According to GGA-PBEsol, NiAg₂GeS₄ (I4̄) has an average DOS within approximately ±0.2 eV of the Fermi level of 0.661 states/eV per atom, a spin polarization near the Fermi level of -17.86 % and a largest single-site spin moment (m_max) of 0.709 μB.
According to vdW-DF-cx, Zn₂NiSi (I4̄m2) has an average DOS within approximately ±0.2 eV of the Fermi level of 0.482 states/eV per atom and an average Fermi velocity of 5.866 10⁵ m/s.
According to optB86b-vdW, β-Sn (I4₁/amd) has an average DOS within approximately ±0.2 eV of the Fermi level of 0.481 states/eV per atom, an average Fermi velocity of 12.53 10⁵ m/s, a direction-averaged ω_p of 8.949 eV, an ab-plane unscreened plasma frequency of 9.263 eV, an intraband plasma frequency ω_p (E ∥ c) of 8.284 eV and a direction-averaged ρλ of 8.447 10⁻¹⁶ Ω m².
According to PBEsol+U, Mn₃Ti₂Y (P4/mmm) has an average DOS within approximately ±0.2 eV of the Fermi level of 0.951 states/eV per atom, a spin polarization near the Fermi level of -58.80 % and a largest single-site spin moment (m_max) of 1.569 μB.
According to vdW-DF-cx, Zr₂N (P3̄m1) has an average DOS within approximately ±0.2 eV of the Fermi level of 1.014 states/eV per atom and an average Fermi velocity of 2.549 10⁵ m/s.
According to AM05, LiO₈ (Cm) (remark: doubtful: the cells may differ in a second way, such as a distortion that only some of them made, so their differences needn't come from the stated change) has an average DOS within approximately ±0.2 eV of the Fermi level of 0.279 states/eV per atom.
At the HSE level, ordered Sn₀.₅Ge₀.₅P (I4̄2d) shows an average DOS within approximately ±0.2 eV of the Fermi level of 0.086 states/eV per atom.
According to vdW-DF3-opt2, Ni₂HfP₂ (P3̄m1) (remark: doubtful: the average over energy may be far from the value at the Fermi level itself, and can even change the other way) has an average DOS within approximately ±0.2 eV of the Fermi level of 0.746 states/eV per atom.
According to r2SCAN+SOC, VPtGe (P21/m) (+4.5% biaxial strain in the (100) plane) has an average DOS within approximately ±0.2 eV of the Fermi level of 0.582 states/eV per atom.
According to LDA (VWN), Co₂EuP₂ (I4/mmm) has an average DOS within approximately ±0.2 eV of the Fermi level of 1.109 states/eV per atom, a spin polarization near the Fermi level of 57.57 % and a largest single-site spin moment (m_max) of 6.510 μB.
According to AM05, Cu₂Sb (Fm3̄m) has an average DOS within approximately ±0.2 eV of the Fermi level of 0.369 states/eV per atom and an average Fermi velocity of 9.180 10⁵ m/s.
According to revTPSS, Ru₂CaSb₂ (I4/mmm) has an average DOS within approximately ±0.2 eV of the Fermi level of 0.366 states/eV per atom.
At the GGA-PBEsol level, PdMn₂Hf₃ (P4/mmm) shows an average DOS within approximately ±0.2 eV of the Fermi level of 0.543 states/eV per atom, a VRH shear modulus G of 66.02 GPa, a Young's modulus E in the Hill approximation of 176.0 GPa, a C11 of 314.3 GPa, a C12 of 100.2 GPa and a C13 of 115.5 GPa.
According to SCAN, GaAuLaCa (F4̄3m) has an average DOS within approximately ±0.2 eV of the Fermi level of 0.571 states/eV per atom and an average Fermi velocity of 5.382 10⁵ m/s.
According to HSE, TaO (R3̄m) (P = 8 GPa) has an average DOS within approximately ±0.2 eV of the Fermi level of 0.351 states/eV per atom and an average Fermi velocity of 9.536 10⁵ m/s.
According to HSE, Ni₂LaB₂ (C2/c) has an average DOS within approximately ±0.2 eV of the Fermi level of 0.374 states/eV per atom.
At the r²SCAN level, rutile-type IrO₂ (+2% strain applied along the [100] axis) shows an average DOS within approximately ±0.2 eV of the Fermi level of 0.483 states/eV per atom, an E(ε) − E(0) of 1.392 meV/atom and a uniaxial stress (+ tensile, − compressive) of 2.161 GPa.
At the AM05 level, AlZr₂C MAX phase (P6₃/mmc) shows an average DOS within approximately ±0.2 eV of the Fermi level of 0.335 states/eV per atom.
At the r²SCAN level, IrCo₂ (P6̄m2) (remark: not the ground state) shows an average DOS within approximately ±0.2 eV of the Fermi level of 0.817 states/eV per atom, a spin polarization near the Fermi level of -41.93 % and a largest single-site spin moment (m_max) of 2.090 μB.
At the SG4 level, LiVZr (P4/nmm) (P = 2.5 GPa) shows an average DOS within approximately ±0.2 eV of the Fermi level of 0.843 states/eV per atom.
According to r²SCAN, Cd₂AgSc (Fm3̄m) has an average DOS within approximately ±0.2 eV of the Fermi level of 0.430 states/eV per atom and an average Fermi velocity of 5.874 10⁵ m/s.
At the OFR2 level, PbPd₅ (R32) shows an average DOS within approximately ±0.2 eV of the Fermi level of 0.704 states/eV per atom.
At the OFR2 level, Au₄SnSiBi₄ (Pm) (+1.5% (001) biaxial strain) shows an average DOS within approximately ±0.2 eV of the Fermi level of 0.472 states/eV per atom.
At the GGA-PBEsol level, RuAgNb (P6₃/mmc) shows an average DOS within approximately ±0.2 eV of the Fermi level of 1.222 states/eV per atom.